Calculated properties

Within DFT-PBEsol, Ge₄MnNi₃Y₂ (P4̄m2, #115) is found to have a density of states within about 0.2 eV of the Fermi level of 0.541 states/eV per atom and a largest spin moment on one atom of 2.506 μB.
Within DFT-HSE06, BaCaSn2O6 (P4/mmm) is found to have a theoretical band gap of 2.97 eV.